Formula; Case; Functional; Remark; Quadrupole coupling C_Q of ¹⁷O [MHz]
amorphous InGaZnO4 of low density (5.53 g/cm³); "O atom (bonded to 1 In and 2 Ga; 3.33 Å from the defect) at an O vacancy holding one H (charge -1; as H on metal; the missing O was bonded to 2 In and 1 Zn; nearest metals Zn at 1.7 Å, In at 1.7 Å, In at 2.3 Å, Zn at 3.2 Å and In at 3.3 Å)"; HSE06 on r2SCAN geometries; "such values missed their lab check; a learned potential made the glass; metals trap two of the electrons, and in HSE06 such forms are almost never as stable as charge +1"; 5.75